DFT results

## MnNi5As (manganese nickel arsenide) in P4/mmm
r2SCAN results
450 nm reflectance: 59 %
550 nm reflectance: 60 %
633 nm reflectance: 62 %
650 nm reflectance: 62 %

## intermetallic La3RhIn3Pb2 in P-62m
r2SCAN results
450 nm reflectance: 53 %
550 nm reflectance: 48 %
633 nm reflectance: 51 %
650 nm reflectance: 52 %

## intermetallic Mg8Rh2Ir in C2/m
r2SCAN results
450 nm reflectance: 50 %
550 nm reflectance: 51 %
633 nm reflectance: 57 %
650 nm reflectance: 58 %

## intermetallic Zr2CoZn3 in R-3m
r2SCAN results
450 nm reflectance: 47 %
550 nm reflectance: 53 %
633 nm reflectance: 59 %
650 nm reflectance: 60 %

## As in Im-3m
r2SCAN results
450 nm reflectance: 83 %
550 nm reflectance: 85 %
633 nm reflectance: 83 %
650 nm reflectance: 83 %

## intermetallic Ca2LaPt9 in R-3m
r2SCAN results
450 nm reflectance: 56 %
550 nm reflectance: 62 %
633 nm reflectance: 63 %
650 nm reflectance: 63 %

## LaNi5Si2 (lanthanum nickel silicide) in Immm
r2SCAN results
450 nm reflectance: 48 %
550 nm reflectance: 55 %
633 nm reflectance: 61 %
650 nm reflectance: 62 %

## RbAu3Ga2 in Pnma
r2SCAN results
450 nm reflectance: 55 %
550 nm reflectance: 57 %
633 nm reflectance: 58 %
650 nm reflectance: 58 %